| Crystal | Symmetry | System | Functional | Mean radial displacement of the defect's first coordination shell (positive outward) [Å] | Largest displacement of a host atom [Å] |
|---|---|---|---|---|---|
| AuCu₃Sn₄ | P-3m1 | neutral Cu antisite on the Au site, 48-atom cell | DFT-r2SCAN | -0.088 | 0.099 |